Computed values

compound; symmetry; case; method; remark; frequency up to which the spectral thermal conductivity integrates to 50% of κ_lat [THz]; phonon MFP Λ at κ_cum/κL = 50% [nm]
4H-SiC; P63mc; interstitial Li, 4H polytype, charge +1, no free-carrier scattering, 1e20 defects/cm³, 300 K, relaxation-time approximation; r2SCAN + T-matrix and Boltzmann transport; "this method missed its lab check on dopants that give free carriers; the defect's scattering is probably a little low"; 4.3; 980